β-Ga2O3 (space group C2/m), As on O's site, on the O site with 3 Ga neighbours at a mean 1.87 Å, net spin 1 μB at charge +2 and 0 μB at charge +1, in a metastable form at charge +2; HSE06 + one-dimensional multiphonon theory (remark: one charge is never the lowest (negative U); the carrier changes its orbital on the way; other routes probably dominate; depends on where the coupling is taken; such values missed their lab check badly, and real capture can be far faster); direct multiphonon capture cross-section at 300 K (electron capture at charge +2): 5.9e-21 cm²; direct multiphonon capture cross-section at 150 K (electron capture at charge +2): 2.2e-22 cm²; direct multiphonon capture cross-section at 450 K (electron capture at charge +2): 7.9e-20 cm²; direct multiphonon capture coefficient at 300 K (electron capture at charge +2): 1.3e-13 cm³/s; activation energy of the capture cross-section near 300 K (electron capture at charge +2): 0.16 eV
InGaZnO4 with an amorphous structure, Ga atom (bonded to 5 O at 1.86 to 2.11 Å), sample 6, generated by quenching, no defect introduced; r2SCAN (remark: such values missed their lab check; a learned potential made the glass); quadrupole coupling C_Q of ⁷¹Ga: 21.8 MHz; field-gradient asymmetry η: 0.22
MoS2(bottom)/MoS2(middle)/WS2(top) trilayer in AbA BaB AcA registry, registry given bottom first, anions in caps, strained to a shared lattice constant a; r2SCAN+rVV10 (remark: not checked against measurements); lattice constant: 3.172 Å; biaxial strain of the MoS2 layer: 0.02 %; biaxial strain of the WS2 layer: -0.04 %; interlayer binding energy (per interface): 22.05 meV/Å²; electrostatic potential step (vacuum above minus below): -22.5 mV; out-of-plane 2D polarization (positive upward): -0.199 pC/m
excess Ru atom in non-crystalline Ta3N5, in charge state +3, EF = (E_VBM + E_CBM)/2, averaged over the most favourable site per cell; PBEsol on r2SCAN geometries (remark: not checked against measurements; a learned potential made the glass; the glass settled further in some cells); solution energy (against bulk Ru): -0.36 eV; solution energy (against a free Ru atom): -8.13 eV
MgAl2O4 spinel (space group Fd-3m, cubic), In at the Al position; G0W0 from r2SCAN + r2SCAN relaxation energies (remark: may be too deep; the host's gap may be too narrow; not converged with the cell's size; not checked against measurements); transition level above valence band (0/-2): 7.68 eV
GdScO3 with the perovskite structure, sp. gr. Pnma, zero external stress; r2SCAN+rVV10 (remark: not checked against measurements; 4f levels left out); share of O in the valence band edge: 0.95; share of Sc in the conduction band edge: 0.81; share of Gd in the conduction band edge: 0.10; share of O in the conduction band edge: 0.08
corundum (Al2O3), complex formed by Ge at the Al position and an O-site vacancy, charge 0, spin 1/2, about C1 symmetry, nucleus: O with 4 Al at 1.86 to 1.99 Å, 3.82 Å from the atom with the most spin; HSE06; net p spin on the atom (in its PAW sphere): 0.016 electrons
bixbyite In2O3, F at the O position, charge +1, atom: In with 5 O at 2.12 to 2.17 Å and 1 F at 2.29 Å, 2.3 Å from the defect; r2SCAN ΔSCF (remark: such values missed their lab check, which had only other elements); core-level In 3d binding-energy shift (relative to the same site in the perfect crystal): 0.64 eV; core-level In 3d binding-energy shift (relative to the mean over In's sites in the perfect crystal): 0.60 eV; initial-state part of the In 3d shift (relative to the same site in the perfect crystal): 0.61 eV; final-state (screening) part of the In 3d shift (relative to the same site in the perfect crystal): 0.03 eV
pristine Rh(111), Co atom (bonded to 5 C; one of 2 alike) of intact adsorbed dicobalt hexacarbonyl tert-butylacetylene, adsorption density 1.01 nm⁻²; r2SCAN+rVV10 (remark: at best metastable, as a reacted form is lower); shortest bond length Co-C: 1.74 Å; longest bond length Co-C: 2.02 Å; height above the adsorbate-free surface's top heavy atom: 2.3 Å
stack of amorphous Al2O3 between TiN(001) electrodes with 5.2 extra O atoms/nm², interface ID: 1; PBEsol (remark: one small model of the interface; the same calculation in HSE06 failed its lab check on electron barriers); hole barrier from the Fermi level to the oxide's VBM: 1.01 eV
the gas-phase dissociative ionization e⁻ + ReCl3 → ReCl2⁺ + Cl + 2 e⁻; B2GP-PLYP-D3(BJ)//ωB97X-D3(BJ) (remark: not checked against measurements); thermochemical threshold energy at 0 K: 12.14 eV
a shorted capacitor of polar (Pca21) Hf0.5Zr0.5O2 (001) between N-ended VN(111) electrodes, 8 cation planes thick, ordered alloy, rock-salt VN strained to fit the film, abrupt single-domain model, polarization counted from cubic fluorite; spin-polarized r2SCAN+rVV10 on geometries relaxed without spin (remark: the same calculation in r2SCAN+rVV10 missed its lab check; an electrode reconstructed; sensitive to spin; includes any change in the interface's bonding); change in the electron barrier on polarization switching (pointing away from the electrode minus toward it): -0.97 eV
interstitial F in amorphous In-Ga-Zn oxide (In:Ga:Zn = 2:2:1), at a site where it rests at charge -1 as a fluoride ion, with F bonded to Zn at 2.05 Å, In at 2.25 Å, In at 2.30 Å, Fermi level at the conduction band minimum, against ½F2; HISS (remark: a learned potential made the glass; not checked against measurements; one site in one model); formation energy (charge -1): -4.46 eV
lanthanum–mercury neutral-atom pair in isolation, lowest state found, E(AB) − E(A) − E(B); scalar-relativistic CCSD(T) (remark: not checked against measurements); interaction energy (2.8 Å apart): 0.221 eV; interaction energy (3 Å apart): 0.065 eV
[Co(C5H10NO2S)(H2O)3]+ in water, octahedral, quartet, ligand bound by 1 amine N, 1 carboxyl O and 1 thioether S; ligand, in any protonation state: L-methioninate; ωB97M-V/SMD//B3LYP-D4 with no outer waters; intrinsic atomic orbital charge on Co: 1.35 e; intrinsic atomic orbital charge on the L-methioninate ligand: -0.61 e; mean intrinsic atomic orbital charge per water ligand: 0.09 e; intrinsic atomic orbital charge on the most positive H: 0.435 e; spin population on Co: 2.76
NH-covered TiN(111) with one group on every site that the next nitrogen layer would occupy, reaction N-H* + HfCl4 → N-HfCl3* + HCl, cell footprint 0.93 nm²; r2SCAN+rVV10; Bader charge of the reacting N atom at the transition state: -1.63 e; Bader charge of the reacting H atom at the transition state: 0.40 e; Bader charge of the reacting Hf atom at the transition state: 2.49 e; Bader charge of the reacting Cl atom at the transition state: -0.53 e